PtSiO3 in C2/m was studied in rSCAN, where its effective mass of electrons equals 1.17 m_0.